{"formula": "w-BN", "case": "+0.8% biaxial strain parallel to (11-20)", "xc": "PET-OMAD-S (machine-learned potential)", "E(ε) − E(0) [meV per atom]": 2.189, "half-trace of the in-plane stress tensor (compression negative) [GPa]": 7.366}
{"formula": "cubic AlAuZn", "sg": "F-43m", "xc": "MACE-MPA-0 (machine-learned potential)", "lowest ω_opt(Γ) (< 0 if imaginary) [1/cm]": 145.0}
{"formula": "monoclinic O4SiSn", "sg": "P2_1/c", "xc": "GGA-PBE", "electron band mass [mₑ]": 0.24}
{"formula": "Al6As2PSb3", "sg": "P31m", "xc": "HSE", "computed E_gap [eV]": 0.90}
{"formula": "GeSe", "case": "two-dimensional crystal, uniaxially strained in-plane by +0.8%, normal to a shortest lattice vector", "xc": "GGA-PBE", "remark": "doubtful", "ionization potential [eV]": 6.05}
{"formula": "Sn2CGe", "sg": "Cm", "xc": "PET-MAD-S 1.6 (machine-learned potential)", "K_0 [GPa]": 80}
{"formula": "monoclinic CdSSe2Zn2", "sg": "Cm", "case": "under uniaxial strain of -0.5% in the [100] direction", "xc": "GGA-PBE", "first-shell Cd bond distance (max.) [angstrom]": 2.663, "average lateral strain [%]": 0.135}
{"formula": "orthorhombic I2OSr2", "sg": "Cmmm", "xc": "GGA-PBEsol", "electron band mass [mₑ]": 0.65}
{"formula": "rhombohedral Cl4InNa", "sg": "R-3m", "case": "at a pressure of 1.5 GPa", "xc": "PBE+D3(BJ)", "electron band mass [mₑ]": 0.46}
{"formula": "rhombohedral Cl6Re", "sg": "R-3", "case": "uniaxial ε_[0001] = -3%, ε_⊥ = 0", "xc": "LDA", "net spin moment [μB/atom]": 0.00}
{"formula": "cubic GaMn3N", "sg": "Pm-3m", "xc": "GGA-PBEsol", "density of states within about 0.2 eV of the Fermi energy [states/eV per atom]": 0.668, "spin polarization near E_F [%]": -29.65, "largest on-site spin moment [Bohr magnetons]": 0.867, "expt.": "ordered moment = 2.34 μB (cubic, for Mn, 4.2 K)"}
{"formula": "Au2HgInSn", "sg": "P-6m2", "xc": "MACE-MPA-0 (machine-learned potential)", "VRH shear modulus G [GPa]": 8.55, "isotropic Young's modulus in the Voigt–Reuss–Hill (VRH) scheme [GPa]": 24.38, "elastic tensor component C11 [GPa]": 60.00, "elastic tensor component C12 [GPa]": 48.81, "elastic tensor component C13 [GPa]": 49.14, "elastic tensor component C33 [GPa]": 84.67}
{"formula": "orthorhombic Al2AsB2P3", "sg": "Amm2", "xc": "PET-OMat-S (machine-learned potential)", "K_0 [GPa]": 106}
{"formula": "Fe4O3S3", "sg": "R32", "xc": "GGA-PBE", "remark": "not the ground state; doubtful: the run may have ended in a false, metastable or unconverged electronic or spin state", "net spin moment [μB/atom]": 1.01}
{"formula": "cubic AgLaO3", "sg": "Pm-3m", "case": "at a pressure of 15 GPa", "xc": "GGA-PBEsol", "density of states within about 0.2 eV of the Fermi energy [states/eV per atom]": 0.158}
{"formula": "CaZrO3", "sg": "R-3", "xc": "GGA-PBE", "electron band mass [mₑ]": 1.92}
{"formula": "cubic Mg4N4Zr", "sg": "P-43m", "case": "+1.5% biaxial strain parallel to (001)", "xc": "PBE0@PBE", "computed direct band gap [eV]": 4.394}
{"formula": "SrMnTiSe4", "sg": "Imma", "case": "+3% biaxial strain in the (001) plane", "xc": "GGA-PBEsol", "first-shell Ti bond distance (max.) [angstrom]": 2.674, "out-of-plane strain ε_⊥ for the (001) orientation [%]": -3.003}
{"formula": "K2Si3C", "sg": "R32", "xc": "GGA-PBE", "theoretical density [g/cm³]": 1.702, "average distance from each atom to its closest neighbor [angstrom]": 2.352, "cell length a [angstrom]": 8.681, "unit-cell parameter c [angstrom]": 15.65, "d_avg (K site to first-shell neighbours) [angstrom]": 3.823}
{"formula": "orthorhombic Ge3Si5", "sg": "Pmm2", "xc": "PET-OMat-S (machine-learned potential)", "atomic volume [Å^3/atom]": 21.5}
{"formula": "rhombohedral AsGaInN", "sg": "R3m", "xc": "PW91+SOC", "remark": "doubtful: the k-mesh, or the interpolation on it, may be too coarse", "density of states within about 0.2 eV of the Fermi energy [states/eV per atom]": 0.101}
{"formula": "trigonal AgAlTi", "sg": "P3m1", "xc": "r²SCAN", "lowest ω_opt(Γ) (< 0 if imaginary) [1/cm]": 69.63}
{"formula": "Ga5AlN6", "sg": "Cm", "case": "+1.2% biaxial strain in the (001) plane", "xc": "PET-OMAD-S (machine-learned potential)", "atomic volume [Å^3/atom]": 11.4}
{"formula": "hexagonal IrPd3", "sg": "P-6m2", "xc": "GGA-PBEsol", "Fermi-level density of states [states/eV per atom]": 1.754}